Calculated properties

Formula	Case	Method	Remark	Isotropic ²⁷Al HFCC [MHz]	Axial part b of the aluminum-27 hyperfine interaction (A∥ = A_iso + 2b) [MHz]
wurtzite aluminum nitride	nitrogen self-interstitial, charge +1, spin 1, about Cs symmetry, nucleus: Al with 4 N at 1.90 to 1.91 Å, 2.77 Å from the atom with the most spin	hybrid DFT (HSE06)	the isotropic part lacks core polarization	-2.29	0.55